Ag8 S2 Se1 (space group C2/m); DFT (r2SCAN); plasma frequency 2.43 eV; vF,rms 5.64 ×10⁵ m/s; ρλ 50.4 ×10⁻¹⁶ Ω m²; smallest principal plasma frequency 1.53 eV; ħω_p (max) 3.09 eV; resistivity–mean free path product along the best axis 32.0 ×10⁻¹⁶ Ω m²